r2SCAN+rVV10 run on amorphous SiO2 with 4.1 OH per nm², gain peak (mostly the antisymmetric C-H stretch of CH3 bonded to Si) in the infrared difference spectrum (after less before, reacting groups only, field normal to the surface, 20 cm-1 line width) of the step O-H* + SiMe3Cl → O-SiMe3* + HCl, 1.5 nm² cell (remark: not checked against measurements; one small patch, and a learned potential made the glass; the product may have lower forms) finished: IR intensity gained per cell (single-line equivalent at equal height) = 11 km/mol
r2SCAN+rVV10 with PBEsol's Born charges and ε∞ run on In-doped rutile TiO2 with 2 In replacing Ti and 1 O vacancy per 12 formula units, lowest arrangement found, stress-free, space group Pm, the ideal rutile cell's axes a ≤ b, single domain at 0 K and fixed strain (remark: this method missed its lab check; the rutile cell can't hold a distortion that may lower it; the cell is polar, so this may be a frozen ferroelectric's response; undoped rutile TiO2 comes out much too soft) finished: smallest principal static dielectric constant ε_s,min = 25.4, intermediate principal value of the static permittivity tensor = 69.6, static relative permittivity ε_r (maximum principal value) = 76.0